First-principles data

crystal	symmetry	method	remark	excess enthalpy over a mechanical mixture of Pmm2 Zn$_4$Se$_3$Te and Pmm2 Zn$_4$S$_3$Te [meV atom⁻¹]
monoclinic S1 Se2 Te1 Zn4	Pm	HSE06	doubtful: it includes the strain energy of another functional's geometry	3.224